DFT results

According to HSE06 with spin-orbit coupling, cubic SrB$_{6}$ [Pm$\bar{3}$m] has a signed inversion gap at the HSE06 level (positive if normal, negative if inverted) of 0.41 eV, an E$_{g}$ (HSE06+SOC) of 0.41 eV and a topologically nontrivial band gap calculated with HSE06 of 0.00 eV.
According to HSE06 with spin-orbit coupling, Bi4SnS7 [P-3m1] has a signed inversion gap at the HSE06 level (positive if normal, negative if inverted) of 0.52 eV, an E$_{g}$ (HSE06+SOC) of 0.46 eV and a topologically nontrivial band gap calculated with HSE06 of 0.00 eV.
According to HSE06 with spin-orbit coupling, inverse perovskite Sr$_{3}$SnO has a signed inversion gap at the HSE06 level (positive if normal, negative if inverted) of 0.02 eV and an E$_{g}$ (HSE06+SOC) of 0.00 eV.